formula  space group  system  method  remark  result
H-covered Si(001)-2×1  -  reaction GeCl4(g) + H* → GeCl3* + HCl(g) (exchange with a surface group; the two bonds swap partners) at a surface Si atom, 2.36 nm² cell  transition-state theory on HSE06-D3(BJ)//r2SCAN+rVV10  not checked against measurements  log10 of the rate constant of crossing the barrier in s⁻¹ (from the adsorbed state, 800 °C) 6.0; log10 of the rate constant of crossing the barrier in s⁻¹ (from the adsorbed state, 1000 °C) 7.2
α-cristobalite SiO₂(101) surface with 4.9 single silanol groups per nm²  -  Cl atom (in Cl3H2HfO3Sn; bonded to Hf; accepting an H bond from O; one of 3 alike) of the adsorbed product of the step Sn-O-H* + HfCl4 → Sn-O-HfCl3* + HCl (earlier: SnCl4 binds at O-H and loses Cl as HCl, then H2O replaces the grafted group's Cl with OH, releasing HCl (three times)), coverage 0.61 per nm²  PBEsol ΔSCF on r2SCAN+rVV10 geometries  not checked against measurements; the product may have lower forms  core-level Cl 2p3/2 binding-energy shift (relative to Cl bonded to Hf in gaseous HfCl4) -1.29 eV
anatase TiO₂ supercell of 8 formula units with 2 Ti replaced by Al and 1 O vacancy  -  lowest arrangement found, (001) film at 0% biaxial strain, space group P-1, the ideal anatase cell's axes a ≤ b  r2SCAN+rVV10  not checked against measurements; the anatase cell is partly reconstructed  lattice constant a 3.404 Å; lattice constant b 3.623 Å; lattice constant c 10.292 Å; volume per formula unit 30.90 Å³; largest deviation of a cell angle from 90° 12.5 degrees
HCl attack on a Ga(OH)₂(H₂O)-OGa(OH)₂(H₂O) cluster representing Ga₂O₃ with Ga–O bond rupture in aqueous medium  -  3 further explicit waters, etchant at 1 mol/L, its parts already together, a path on which the metal first binds the new group  ωB97M-V/C-PCM//B3LYP-D4  this method missed its lab check; the change with temperature is unreliable; the metal has fewer neighbors than in many solids, so may react far more easily than its film; the metal may hold too few waters; ωB97M-V's barriers on metals are below measured ones; forms with a further bridge, which can be much lower, were left out  log10 of the Eyring rate per bond in s⁻¹ (80 °C, 1 mol/L of preassociated etchant) 8.5
β-Si₃N₄(0001) with 6.0 × 10¹⁴ cm⁻² OH and 6.0 × 10¹⁴ cm⁻² NH  -  reaction O-H* + MoCp2H2 → O-MoH2(C5H5)* + CpH (MoCp2H2 = bis(cyclopentadienyl)dihydridomolybdenum), 1.50 nm² cell  r2SCAN+rVV10  the slab has a lower form  length of the new Mo-O bond in the product 1.88 Å
ZnSe  -  substitutional ruthenium impurity at the zinc site, with the pure elements as reservoirs  rev-vdW-DF2 with HSE06 band edges  not checked against measurements  formation energy with Fermi level in mid gap 3.52 eV; most stable charge with Fermi level in mid gap 1 e
vacancy-compensated Al-doped Pca2₁ ZrO₂, Al on 12.5% of cation sites and vacancies on 3.12% of O sites  -  stress-free, one quasi-random Zr28Al4O62 cell, uniform polarization reversal with oxygen crossing the cation planes, through Pbcm  PBEsol  not checked against measurements; the polar phase is strongly distorted  switching barrier 150.9 meV per formula unit; energy of the reversed state relative to the start, with the dopants left in place 21.4 meV per formula unit; spontaneous polarization (half the charge switched along c) 79.0 μC/cm²
TiN(111) terminated by a full O overlayer where the next N plane would sit, with one H per three O  -  dicarbonyl(cyclopentadienyl)(ethyl)ruthenium adsorbed, 0.93 nm² cell  optB88-vdW//r2SCAN+rVV10  not checked against measurements  molecular adsorption energy (negative if bound) -1.02 eV
2H-MoS₂  -  substitutional chlorine impurity at the sulfur site  HSE06  this method missed its lab check on levels  zero phonon line (hole capture at charge 0) 0.83 eV; relaxation energy (hole capture at charge 0) 0.29 eV; mean phonon energy (hole capture at charge 0) 28 meV; lower bound on the Huang Rhys factor (hole capture at charge 0) 10.2; classical barrier to nonradiative capture (hole capture at charge 0) 0.25 eV; emission peak if radiative (hole capture at charge 0) 0.54 eV
gas-phase electron-impact dissociative ionization e + NiOI → NiI⁺ + O + 2e  -  -  CCSD(T)//ωB97X-D3(BJ)  not checked against measurements; a ground state's spin is unsure  thermochemical threshold energy at 0 K 11.93 eV
clean m-HfO₂(-111)  -  surface Hf atom (bonded to 6 O, and to O of the adsorbate; 1.3 Å below the adsorbate-free surface's top heavy atom) beside intact adsorbed EtOH, coverage 0.76 per nm²  HSE06 ΔSCF on r2SCAN+rVV10 geometries  its lab check passed, but had no case like this; less sure for a transition metal in a compound  core-level Hf 4f7/2 binding-energy shift (relative to the substrate's own line) 0.09 eV
monoclinic ZrO2  P21/c  F on O's site, threefold O site, charge +1, no free-carrier scattering, 1e20 defects/cm³, averaged over directions  PBEsol (partly with r2SCAN force constants) + T-matrix and Boltzmann transport  the same calculation in r2SCAN missed its lab check on dopants that give free carriers; the defect's scattering is probably a little low; the host's anharmonic force constants fit less well than usual  lattice thermal conductivity at 200 K 16.7 W/(m K); lattice thermal conductivity at 400 K 7.72 W/(m K); lattice thermal conductivity at 600 K 5.30 W/(m K)
gaseous tfac  -  name: the neutral radical of the trifluoroacetylacetonato ligand  ωB97M-V without VV10//ωB97X-D3(BJ)  -  dipole moment 0.63 D
native oxide of molybdenum, modeled as amorphous MoO₃ with 4.1 OH per nm²  -  reaction Ru(tmm)(CO)3 → Ru(tmm)(CO)2* + CO (Ru(tmm)(CO)3 = tricarbonyl(trimethylenemethane)ruthenium) at a full inhibitor layer of 3-hexyne (bound by hexyne + H* → C6H11*; 2.7 per nm²), 1.46 nm² cell, gas at 10 Pa  transition-state theory on optB88-vdW//r2SCAN+rVV10  not checked against measurements; an unconfirmed saddle; one patch of a glass that a learned potential made; with estimated vibrations  log10 of the net rate per site in s⁻¹, ignoring competing reactions (150 °C) -14.6; log10 of the net rate per site in s⁻¹, ignoring competing reactions (250 °C) -11.8; log10 of the net rate per site in s⁻¹, ignoring competing reactions (350 °C) -9.9
x = 1.75 composition of a-SiOₓ modeled by Si₄₀O₇₀  -  reaction Si-O + NH3 → Si-NH2 + H-O of one molecule with one Si-O bond, at one 1.61 Å bond picked as typical, with the attacked Si bonded to 4 O, and the leaving O to 2 Si at an angle of 142° to the bond, in the product  r2SCAN+rVV10  the glass is a bond-switching model  Bader charge of the attacked Si 3.22 e; Bader charge of the leaving O -1.49 e; Bader charge of the molecule's N -1.65 e; Bader charge of the transferred H 0.67 e
Pt  -  platinum vacancy migration, path: a nearest-neighbour hop  RPBE  -  migration barrier 1.14 eV